Compound & System & Theory & Remark & BE of occupied level 13 (levels counted from the highest, degeneracies grouped) [eV] & BE of occupied level 14 (levels counted from the highest, degeneracies grouped) [eV] & BE of occupied level 15 (levels counted from the highest, degeneracies grouped) [eV] & BE of occupied level 16 (levels counted from the highest, degeneracies grouped) [eV] & BE of occupied level 17 (levels counted from the highest, degeneracies grouped) [eV] & BE of occupied level 18 (levels counted from the highest, degeneracies grouped) [eV] \\
\hline
gaseous MoO(NMe2)2 & name: bis(dimethylamido)oxomolybdenum & G0W0@ωB97X-D3(BJ)//ωB97X-D3(BJ) & not checked against measurements & 15.8 & 15.9 & 16.5 & 20.4 & 23.2 & 26.7 \\